Calculations on a neutral Nb vacancy (site 3 of 3) in TaNb3W2C3 (P3m1) (36-atom cell, from the pure elements) with PET-OMat-S (machine-learned potential) yield an E_f of 3.67 eV.
With r²SCAN, we obtain for Al3 Au2 Ni1 Sc2 Zr1 (No. 38) a unit cell dimension a of 3.565 angstrom, a unit cell dimension b of 12.44 angstrom, a length of lattice vector c of 7.108 angstrom, a density of 7.529 g cm⁻³, an average nearest-neighbor distance of 2.649 angstrom and a closest atom–atom distance of 2.469 angstrom.
Calculations on the (100) B19 MoRh surface (d_slab = 6.6 Å) with HSE03 yield a work function φ of 4.84 eV.
With PBEsol, we obtain for the (100) Fe1 Pt2 V1 surface (No. 59) (d_slab = 8.6 Å) (remark: doubtful) a work function φ of 5.09 eV.
With PET-MAD-S 1.6 (machine-learned potential), we obtain for the (100) Pd1 Zn3 surface (No. 139) (d_slab = 7.5 Å) a surface energy σ of 1.27 J/m².
With HISS, we obtain for the (100) Cr1 Gd1 O3 surface (No. 62) (d_slab = 11.0 Å) (remark: not the ground state) an EA of 2.48 eV.
With PBEsol, we obtain for a (001) thin film of Mg1 Sb1 Zr1 (thickness ≈ 7 Å, indices referred to the ordered cell, Y substituted for the outermost Mg) an average nearest-neighbor distance of 3.068 angstrom, a thickness excluding van der Waals radii of 5.316 angstrom and a shortest interatomic distance between a substituted site and the remainder of the film of 3.088 angstrom.
Calculations on the (100) surface of CaPdMnGe2 (I-4m2) (4.1 Å film) with r²SCAN yield a net magnetic moment μ of 0.85 μB/atom.
With r2SCAN+D3(BJ)-ATM, we obtain for Ag1 Pd2 W1 (No. 123) an average volume per atom of 15.4 Å³/atom.
Calculations on a neutral Lu vacancy defect in Ca1 Lu2 O4 (No. 227) (28-atom host supercell) with HLE17 yield a total magnetization of the cell of 3 μB and a maximum atom-resolved spin moment of 0.446 μB.
Calculations on a P-on-N substitution in Ag1 H4 N1 S4 W1 (No. 82) (1/4 substitution) with HSE06+D3(BJ) yield a calculated largest spacing between adjacent energy levels near the Fermi level of 2.500 eV and a calculated highest occupied to lowest unoccupied eigenvalue gap of 2.500 eV.
With r2SCAN+D3(BJ)-ATM, we obtain for a neutral Al-on-Au antisite in La2AuAl6Ge4 (R-3m) (52-atom cell, from the pure elements) (remark: doubtful) an E_f of 2.66 eV.
With r2SCAN+SOC, we obtain for Ba2 In5 Sn1 Sr3 (No. 187) a density of states within about 0.4 eV of the Fermi energy of 0.366 states/eV per atom.
With PBEsol+DMFT, we obtain for the (010) surface of Fe2C (Pbcm) (7.3 Å film) a largest screened d-shell local moment in the paramagnetic phase of 2.534 μB and a largest instantaneous d-shell moment m_inst of 2.774 μB.
In experiments on WS2 (R3m), the optical gap is 2.07 eV (3R). Calculations on 3R-WS2 (No. 160) with HSE06+D3(BJ) yield a calculated E_gap of 1.59 eV.
With r²SCAN, we obtain for Al2In2PAsSb2 (Amm2) an average volume per atom of 28.0 Å³/atom.